At the r²SCAN level, TiPt$_{2}$Ni intermetallic (P4/mmm) shows a lowest Γ-point phonon frequency excluding acoustic modes (imaginary reported as negative) of 91.04 cm^-1. At the PET-OMAD-S (machine-learned potential) level, MgAu2Al (Cm) shows a lowest Γ-point phonon frequency excluding acoustic modes (imaginary reported as negative) of 71.81 cm^-1. According to PET-OMat-S (machine-learned potential), AlGa$_{3}$SeTe$_{5}$ (Cm) has a cell volume per atom of 32.3 Å³ per atom. According to GGA-PBEsol, CsGaF$_{4}$ (cesium gallium fluoride) (P4/mmm) has an electron effective mass m* of 0.51 m0.